First-principles data

harmonic transition-state theory on optB88-vdW//rev-vdW-DF2 predicts that Si2H6* dissociation to 2 SiH3* on Mo(110) pre-covered with 5.3 Cl atoms/nm² (periodic surface cell of 1.12 square nanometres) (remark: the same calculation in rev-vdW-DF2 missed its lab check on clean surfaces' barriers; an adsorbate has partly split; it may split as it lands; the layer rearranges into a higher form than its reference, and a lower one may exist) has a decadic logarithm of the forward rate coefficient in s⁻¹ at 200 °C of 8.6, a decadic logarithm of the forward rate coefficient in s⁻¹ at 300 °C of 9.4 and a decadic logarithm of the forward rate coefficient in s⁻¹ at 400 °C of 9.9.